PBEsol at r2SCAN's lattice predicts that F on O's site next to interstitial H in α-Al2O3 in R-3c (charge 0, C1 symmetry) has a mean bond length d_H–Al from the defect H to its 2 nearest Al atoms (80-atom host supercell, 1×1×1 k-mesh) of 1.778 Å and a shortest F–Al bond length at the defect (80-site supercell, single k-point) of 1.786 Å.